First-principles data

With r2SCAN+rVV10, we obtain for NbTi2O [P21] a density ρ of 6.28 g/cm³, an energy relative to competing phases of 27 meV per atom, a cohesion energy of 6.36 eV atom⁻¹ and a density of states at the Fermi level of 0.46 per eV per atom.
With r2SCAN+rVV10, we obtain for Bi3LiS5 [C2/m] a density ρ of 6.13 g/cm³, an energy relative to competing phases of -2 meV per atom and a cohesion energy of 3.38 eV atom⁻¹.